DFT results

[DFT-HSE06] CoPtRu2Si5 (space group P3m1, no. 156) (remark: doubtful: it includes the strain energy of another functional's geometry): E_f = -0.32 eV/atom
[DFT-PBEsol] ordered TiSi0.5Ge0.5O4 (space group Pmma, no. 51): E_f = -2.63 eV/atom
[DFT (LDA)] carbon diselenide (space group Pa-3, no. 205): E_f = 1.53 eV/atom
[DFT (LDA)] MoCo4Cu (space group I422, no. 97) (remark: doubtful: it includes the strain energy of another functional's geometry): E_f = 0.54 eV/atom